When Al on Si's site next to In on Si's site in diamond cubic Si (Fd-3m) (charge -1, spin 1/2, about C3v symmetry, nucleus: Si with 4 Si at 2.34 to 2.36 Å, 6.17 Å from the atom with the most spin, mean of 3 alike) is calculated with DD-PBE0 on HSE06 geometries, the local spin population from Voronoi analysis is 0.026 electrons.
We ran PBEsol on HSE06 geometries on the C vacancy paired with a Ge-for-Si substitution in 4H-SiC (P6_3mc, no. 186) (4H polytype, charge +1, spin 1/2, on the hexagonal site of Si and the quasi-cubic site of C, about Cs symmetry, nucleus: Si with 3 C at 1.84 to 1.89 Å, 3.27 Å from the atom with the most spin) and found that its local spin population from Voronoi analysis is 0.114 electrons.
When H at an interstitial site paired with a Ge-for-Si substitution in β-Si3N4 (P6_3/m, no. 176) (charge 0, spin 1/2, about Cs symmetry, nucleus: Si with 4 N at 1.71 to 1.77 Å, 2.77 Å from the atom with the most spin, mean of 2 alike) is calculated with DFT-HSE06 (remark: this charge is never the stable one), the local spin population from Voronoi analysis is 0.002 electrons and the d-orbital spin population in the atom's PAW sphere is 0.001 electrons.
We ran r2SCAN on HSE06 geometries on a N-for-O substitution in hafnon (HfSiO4) (charge 0, spin 1/2, about Cs symmetry, nucleus: O with 1 Si at 1.63 Å and 2 Hf at 2.11 to 2.28 Å, 2.82 Å from the atom with the most spin, mean of 2 alike) and found that its local spin population from Voronoi analysis is 0.024 electrons.
When an O interstitial paired with a Si-for-Hf substitution in monoclinic HfO2 (P2_1/c, no. 14) (charge -1, spin 1/2, about C1 symmetry, nucleus: Hf with 8 O at 2.06 to 2.37 Å, 2.16 Å from the atom with the most spin) is calculated with DFT-HSE06 (remark: this charge is never the stable one), the local spin population from Voronoi analysis is -0.010 electrons, the Np↑ − Np↓ in the atom's PAW sphere is -0.001 electrons and the d-orbital spin population in the atom's PAW sphere is -0.008 electrons.
When H at an interstitial site paired with a Sn-for-Si substitution in alpha-quartz SiO2 (P3_221, no. 154) (charge 0, spin 1/2, about C1 symmetry, nucleus: Si with 4 O at 1.59 to 1.62 Å, 3.3 Å from the atom with the most spin) is calculated with r2SCAN on HSE06 geometries, the local spin population from Voronoi analysis is 0.005 electrons.
We ran r2SCAN on HSE06 geometries on a Ti-for-Sn substitution in rutile SnO2 (charge +1, spin 1/2, about C2v symmetry, nucleus: Sn with 6 O at 2.02 to 2.20 Å, 2.2 Å from the atom with the most spin, mean of 2 alike) and found that its local spin population from Voronoi analysis is -0.007 electrons.
We ran PBEsol on HSE06 geometries on N on O's site next to Si on In's site in bixbyite In2O3 (Ia-3) (charge +3, spin 1/2, on the In site with 6 O at a mean 2.19 Å, about C1 symmetry, nucleus: Si with 4 O at 1.73 to 1.82 Å and 1 N at 1.79 Å, part of the defect, 1.79 Å from the atom with the most spin) and found that its local spin population from Voronoi analysis is 0.002 electrons.